Simulation summary

a-GaZnO (Ga:Zn = 1:2), O atom (bonded to 1 Ga and 3 Zn; 3.22 Å from the defect) at an O vacancy with one H 2.1 Å away (charge +1; as H on metal; the missing O was bonded to 3 Ga; the metals nearest to the vacant site are Ga at 1.9 Å, Ga at 2.2 Å, Ga at 2.4 Å, Zn at 2.6 Å and Zn at 2.7 Å) | r²SCAN (remark: such values missed their lab check; a learned potential made the glass) | quadrupole coupling C_Q of ¹⁷O 3.56 MHz | field-gradient asymmetry η 0.85
V_O in amorphous In-Ga-Zn-O (In:Ga:Zn = 5:1:3 at. ratio), 168-atom sample no. 4 | HISS + transition-state theory with r2SCAN prefactors (remark: a learned potential made the glass; not checked against measurements; corrected for the glass's own relaxation) | log10 of the diffusivity's Arrhenius prefactor in cm²/s (charge +2, 100 to 400 °C) -1.5